Simulation summary

| compound | space group | system | theory | remark | result |
|---|---|---|---|---|---|
| the Al vacancy on Li-terminated L12 Al3Li(100) | - | top atoms shifted to the lowest form found in the cut's own cell | PBEsol | not checked against measurements; this form of the face wouldn't be stable in equilibrium | E_f,eff (300 °C, stoichiometric bulk reference) -0.07 eV |
| amorphous ZrSiO4 | - | reaction Si-O + H2O → Si-OH + H-O of one molecule with one Si-O bond, at one 1.64 Å bond picked as typical, with the attacked Si bonded to 4 O, and the leaving O to 1 Si and 2 Zr at angles of 113° and 132° to the bond | rev-vdW-DF2 on r2SCAN+rVV10 geometries | barely checked against measurements; a learned potential made the glass; other bonds change too; probably about 0.2 eV too low, to judge by coupled cluster on molecules; the search is unsure in glasses with a metal; the highest of 3 saddles; the H passes by way of another atom; a higher saddle may lie on the way | E_TS (vs. free gas + empty glass) 1.26 eV |
| alpha-Ti | P63/mmc | Mo on Ti's site | PBEsol | this method missed its lab check | relaxation volume -2.0 Å³; strain derivative of the formation energy under tensile biaxial strain in the (001) plane 7 meV/%; strain derivative of the defect formation energy for uniaxial stress along [100] (tensile strain positive), minimum over defect orientations -63 meV/%; dE_f/dε for uniaxial stress ∥ [100] (ε > 0 in tension, max. over orientations) 35 meV/% |
| ZB gallium arsenide | - | vacancy–H complex (V_Ga–H_i), charge -1, spin 1/2, about Cs symmetry, nucleus: Ga with 4 As at 2.43 to 2.47 Å, 2.43 Å from the atom with the most spin, mean of 2 alike | PBEsol on HSE06 geometries | probably depends on the cell's size; the isotropic part lacks core polarization | gallium-69 contact hyperfine constant -13.9 MHz; axial hyperfine coupling constant b of ⁶⁹Ga (with A∥ = a + 2b) 1.45 MHz |
| slab model of the antipolar orthorhombic Pbca HfO2 (100) surface (free-standing, 6 cation layers) | - | indexed on a 10.0 × 5.2 × 5.0 Å cell, with 3 H2O taken up on each face per 26 Å² cell | r2SCAN on r2SCAN+rVV10 geometries | the same calculation in r2SCAN+rVV10 missed its lab check | E_surf (mean of both faces, relative to the crystal and free H2O at 0 K) -0.48 J m-2; E_ads per H2O on the clean slab (negative if exothermic) -1.417 eV |
| amorphous GeO2 | - | reaction Ge-O + H2O → Ge-OH + H-O of one molecule with one Ge-O bond, at one 1.75 Å bond picked as typical, with the attacked Ge bonded to 4 O, and the leaving O to 2 Ge at an angle of 122° to the bond, at the transition state | r2SCAN+rVV10 | a learned potential made the glass; the attacked bond doesn't fully break | imaginary frequency ω_i of the unstable mode in an otherwise rigid glass 838 cm⁻¹; internuclear distance r between the attacked germanium and the leaving oxygen 1.91 Å; r(Ge_attacked–O_molecule) 1.90 Å; interatomic distance between the reacting molecule's O and the migrating H 1.20 Å; distance between the leaving-group oxygen and the transferring hydrogen 1.23 Å |
| the transition state of the gas-phase reaction HfCpCl3 + cyclo[CH2SiH2CH2SiH2] → Hf(CH2SiH2CH2SiH2Cl)CpCl2 | - | singlet path; second reactant: a molecular model of a carbosilane ring of two Si; surface modeled: a low-k organosilicate | ωB97X-D3(BJ) | another of the model's groups binds in the highest saddle, which may lie too low | imaginary frequency magnitude 192 cm⁻¹; length of the additional Hf-Si bond between the two reactants 2.85 Å; Hf-Si Mayer bond order (extra bond between the reactants) 0.24; length of the additional Hf-H bond between the two reactants 2.21 Å; Hf-H Mayer bond order (extra bond between the reactants) 0.20; net Hirshfeld charge on the first reactant moiety -0.02 e |
| underdense amorphous InGaZnO4 of density 5.53 g/cm³ | - | Zn atom (neighbours O at 1.96, 1.97, 2.02 and 2.09 Å; nearest metal Ga at 3.11 Å), defect-free, quenched sample 7 | r2SCAN ΔSCF | not checked against measurements; a learned potential made the glass | Zn 2p BE shift vs. mean Zn BE of the defect-free film 0.07 eV |
| the first transition state in the aqueous cleavage of the Si-Si bond of SiH(SiH3)(OH)-SiH3 (a cluster model of silicon) by acid hydrolysis with H3O⁺ | - | 3 further explicit waters, etchant at 1 mol/L, associative path; at this point: Si-O forms and H transfer | B3LYP-D4/C-PCM | - | distance between the central Si and the leaving Si 2.349 Å; imaginary frequency magnitude 521 cm⁻¹; incipient Si–O bond length 2.409 Å; angle between the forming bond and the leaving-group bond 83 deg |
| Br–Re pair (neutral atoms, isolated) | - | lowest electronic state found, the interaction energy over the bare nuclei's repulsion | scalar-relativistic r2SCAN | not checked against measurements; lacks spin-orbit coupling, which matters here | φ(r = 1.8 Å) 0.000120; φ(r = 2 Å) -7.52e-05; φ(r = 2.2 Å) -0.000157 |
| breakdown of Mo(CO)(NO) already adsorbed on molybdenum (111) into Mo(CO)* and NO* | - | - | optB88-vdW//rev-vdW-DF2 | this method puts whole depositions too far uphill | Δ_rE for separately adsorbed species 0.27 eV |
| solid Mo(C16H20)(Me)2 (C16H20 has SMILES CC(C)(c1ccc[cH-]1)C(C)(C)c1ccc[cH-]1) | - | molecular crystal, space group P21/c, 4 formula units per primitive cell, hypothetical packing copied from the W analogue | rev-vdW-DF2 | this method missed its lab check on differences between like compounds; this functional's sublimation energies depend on the pseudopotentials | static-lattice sublimation energy 118.1 kJ mol⁻¹; sublimation enthalpy at 298 K, estimated as the static lattice energy magnitude minus 2RT 113.2 kJ mol⁻¹; energy cost of breaking up the lattice into free molecules without geometry relaxation 120.1 kJ mol⁻¹; ΔE_intra (crystal conformation → relaxed gas-phase conformation) -1.9 kJ mol⁻¹ |